Simulation summary

When tetragonal Y-Lu-Ru-Ni compound Y₃Lu₃Ru₄Ni₂ (space group I4/mmm, no. 139) is calculated with vdW-DF2 (remark: doubtful: it includes the strain energy of another functional's geometry), the energy of mixing from Y3Ru2Ni and Lu3Ru2Ni in the P4/mmm structure is 3.426 meV/atom.